First-principles data

Compound; Space group; Theory; Density of states at the Fermi level [per eV per atom]
FeNi5Pt6; Immm; DFT-r2SCAN; 0.89
monoclinic niobium iridium telluride NbIr2Te6; C2/m; r²SCAN+rVV10; 0.46
rhombohedral CaCo2Zn intermetallic; R3m; DFT-r2SCAN; 0.47
Pd5Zn; C2/m; DFT-r2SCAN; 1.20
cubic Ti3Sn intermetallic; Pm-3n; DFT-r2SCAN; 0.61
rhombohedral niobium chromium silicide Nb2Cr3Si; R-3m; DFT-r2SCAN; 0.47
orthorhombic lanthanum ruthenium germanide La4RuGe3; Pmm2; DFT-r2SCAN; 0.49
orthorhombic Y4Pd3Zn intermetallic; Pmm2; DFT-r2SCAN; 0.59